Computed values

| compound | space group | theory | result |
|---|---|---|---|
| F12 In1 Rb3 Zn4 | Im$\bar{3}$m | HSE06 | calculated band gap with spin-orbit coupling 4.75 eV |
| B1 Be1 Co47 Si23 | Pm | r2SCAN | magnetic moment 0.49 μB/atom |
| Gd(C2H3O2)2(HCO2)·2H2O | P21/m | r²SCAN+rVV10 | calculated band gap 5.17 eV |
| Fe2 Na1 O12 S2 Sb1 | P$\bar{1}$ | r²SCAN+rVV10 | bulk modulus 46 GPa |